Computed values

## a free-standing (001) film of 6 cation layers cut from polar orthorhombic (Pca21) Hf0.5Zr0.5O2, polar axis c, Hf and Zr in alternate planes, with 1 × (O replaced by N on the positive face and H⁺ added on the negative face) per 26 Å² cell
r2SCAN+rVV10 results
remark: the same calculation in HSE06 missed its lab check; sensitive to the arrangement of H; the k-mesh can miss a band edge
depth of the bulk valence band maximum below the vacuum level of the positive polar face: 8.17 eV
ionization energy from the bulk VBM at the negative polar surface: 6.64 eV